Computed values

Crystal & Symmetry & Method & Calculated band gap [eV] \\
\hline
SrSnIrO$_6$ & P$\bar{3}$1c & r²SCAN & 0.66 \\